Computed values

GeSi5N8 (Pm), neutral N vacancy (site 3 of 8), 28-atom supercell; DFT (PBE); average outward displacement of the defect's nearest neighbors -0.097 Å; greatest distance moved by any host atom 0.200 Å
chalcopyrite cadmium germanium diarsenide (I-42d), neutral antisite As on the Ge sublattice, 32-atom supercell; r2SCAN meta-GGA; average outward displacement of the defect's nearest neighbors 0.069 Å; greatest distance moved by any host atom 0.069 Å
CuAl3 (P4/mmm), neutral Cu vacancy, 32-atom supercell; DFT (PBE); average outward displacement of the defect's nearest neighbors -0.030 Å; greatest distance moved by any host atom 0.094 Å
W3Ge2Si4 (Fmm2), neutral Si vacancy (next to 2 Ge, 3 Si and 5 W), 27-atom supercell; DFT (PBE); average outward displacement of the defect's nearest neighbors -0.007 Å; greatest distance moved by any host atom 0.153 Å